compound & space group & system & method & surface energy [J/m²] \\
\hline
monoclinic Ca$_{2}$GaGeN & P2$_{1}$/m & (100) surface plane & DFT (r2SCAN) & 0.75 \\
rhombohedral In$_{3}$CrF$_{6}$ & R$\bar{3}$ & (11$\bar{2}$0) surface plane & DFT (r2SCAN) & 0.22 \\